First-principles data

## C vacancy near the interface of a SiO2 layer on 4H-SiC(11-20), 4H-SiC region, 2.3 Å from interface no. 1, 4 Si in the site's first coordination shell
HSE06 results
remark: one site in one model; the carrier is trapped on other atoms nearby; involves a charge that breaks a bond of the interface's own
net spin magnetic moment in charge state +1: 1 μ_B
shortest Si···Si separation across the vacancy, charge state +1: 3.05 Å
largest atomic Hirshfeld spin population, on C, charge state +1: 0.56 μ_B

## interstitial cobalt impurity in amorphous hydrogenated silicon-rich nitride (SiN:H, 13% H), in the +3 charge state, mean over the most stable site of each cell
r²SCAN results
remark: the glass is a bond-switching model; charge or spin leaves the guest in some cells; an electronic state is unsure
N↑ − N↓: 1 μ_B

## F-for-S substitution in suspended single-layer SnS with puckered (phosphorene-like) structure
HSE06 results
remark: such sites, shapes and spins missed their lab check
μ_spin, net, at charge -1: 0.0 μ_B
d(F–Sn) to the nearest neighbour at q = -1: 2.16 Å
q_Bader(F), charge state -1: -0.84 e
μ_spin, net, at charge -2: 1 μ_B
d(F–Sn) to the nearest neighbour at q = -2: 2.25 Å
height of the F atom above the outermost atomic plane (q = -2): 0.12 Å

## interstitially incorporated O close to where the HfO2/SiO2 stack meets a strained Si0.5Ge0.5(001) layer pseudomorphic to Si, 0.8 Å deep in a-SiO2 from interface 1 (top (001) surface of Si0.5Ge0.5), bonded to 2 Si at q = 0, to 2 Si at q = -2
HSE06 results
remark: one site in one model; its rebonding leaves an atom further out short of a bond
net spin magnetic moment in charge state -1: 1 μ_B
O–Si bond length, the shortest bond of the O atom, in charge state -1: 1.652 Å
partial charge of the oxygen atom from intrinsic atomic orbitals, charge state -1: -0.93 e
largest atomic Hirshfeld spin population, on Ge, charge state -1: 0.24 μ_B

## one B atom on a suspended h-BN monolayer with a N-centred tetravacancy (the N and its three nearest neighbours removed), position: landing site
HSE06-D3(BJ) on r2SCAN+rVV10 geometries results
remark: bonds of the sheet break open
total m_spin: 3 μ_B
calculated HOMO–LUMO gap at the Γ point in a periodic sheet of 68 atoms: 1.54 eV

## Zn_Si near the a-SiO2/a-InGaZnO4 interface, 2.3 Å deep in the a-SiO2 layer measured from interface 1, bonded to 4 O
HSE06 results
remark: one site in one model
net spin magnetic moment in charge state +1: 1 μ_B
Zn–O bond length, the shortest bond of the Zn atom, in charge state +1: 1.734 Å
partial charge of the zinc atom from intrinsic atomic orbitals, charge state +1: 1.50 e
largest atomic Hirshfeld spin population, on O, charge state +1: 0.48 μ_B

## N_O near the a-Al2O3/a-InGa3Zn2O8 interface, layer: amorphous Al2O3, distance from interface 1: 1.2 Å, bonded atoms: 2 Al + 1 Ga
HSE06 results
remark: one site in one model
net spin magnetic moment in charge state +3: 2 μ_B
N–O bond length, the shortest bond of the N atom, in charge state +3: 1.242 Å
partial charge of the nitrogen atom from intrinsic atomic orbitals, charge state +3: -0.12 e
largest atomic Hirshfeld spin population, on N, charge state +3: 1.16 μ_B

## H_i near the o-Hf0.5Zr0.5O2(100)/a-Al2O3 interface, 3.5 Å deep in the amorphous Al2O3 measured from interface #1, number of bonds: 1 to O for charge +1 e, 2 to Al for charge -1 e
HSE06 results
remark: one site in one model
net spin magnetic moment in charge state -1: 0.00 μ_B
H–Al bond length, the shortest bond of the H atom, in charge state -1: 1.698 Å
partial charge of the hydrogen atom from intrinsic atomic orbitals, charge state -1: -0.27 e

## one P guest atom on free-standing monolayer h-BN containing a four-atom pore (one N site and its three neighbours) with 6 rim O substituents, position: landing site
r2SCAN+rVV10 results
total m_spin: 3 μ_B

## Ga on As's site near the interface of Al2O3 on As-terminated GaAs(001), 9.4 Å into the GaAs from interface 2, the lower As-terminated (001) face of GaAs against Al2O3, at a site bonded to 4 Ga
HSE06 results
remark: one site in one model
net spin magnetic moment in charge state 0: 0.00 μ_B
closest-neighbor bond length of the Ga atom, to another Ga, charge state 0: 2.393 Å
partial charge of the gallium atom from intrinsic atomic orbitals, charge state 0: -0.13 e

## a Si dangling bond (backed by two Si and one O) with added Br near the interface of SiO2 on Si0.75Ge0.25(001) strained to Si, 0.8 Å into the Si0.75Ge0.25 from interface 2
HSE06 results
remark: one site in one model
net spin magnetic moment in charge state 0: 0.00 μ_B
Br–Si bond length, the shortest bond of the Br atom, in charge state 0: 2.210 Å
partial charge of the bromine atom from intrinsic atomic orbitals, charge state 0: -0.18 e

## V_O+H near the a-Al2O3/ZnO(11-20) interface, in the amorphous Al2O3, 0.5 Å away from interface 1
HSE06 results
remark: one site in one model; the passivant doesn't stay bonded at the defect; its depth differs with its charge
net spin magnetic moment in charge state +3: 0.00 μ_B
H–O bond length, the shortest bond of the H atom, in charge state +3: 0.979 Å
partial charge of the hydrogen atom from intrinsic atomic orbitals, charge state +3: 0.39 e